Calculated properties

Formula & Space group & Method & Onset of direct absorption at 1 per μm [eV] & Calculated onset above band gap [eV] & Onset of direct absorption at 10 per μm [eV] & Direct absorption at 589 nm [per μm] & Efficiency of an ideal solar cell 0.5 μm thick by direct absorption [%] \\
\hline
monoclinic KNa$_5$H$_6$ & C2/m, #12 & r²SCAN shifted to the HSE06 gap & 4.72 & 0.25 & 5.24 & 0.00 & 0.0 \\